{"compound": "TaRhSn", "space_group": "F-43m", "method": "WC", "calculated smallest valence-to-conduction band gap at the same k-point [eV]": 1.377}
{"compound": "CdHgTe2", "space_group": "P-4m2", "system": "2 + 2 superlattice", "method": "PBEsol", "directionally averaged lattice thermal conductivity κL at room temperature [W/m·K]": 1.909, "lattice contribution to the thermal conductivity normal to the c axis at room temperature [W/m·K]": 2.037, "isotopically pure lattice thermal conductivity κ_pure at room temperature, averaged over x, y and z [W/m·K]": 1.918}